Sr2La2O5 (space group Cmcm) was studied in DFT-r2SCAN, where its optical dielectric constant calculated with r2SCAN equals 3.87. Ca4Mg3H14 (space group P-62m) was studied in DFT-r2SCAN, where its optical dielectric constant calculated with r2SCAN equals 4.02.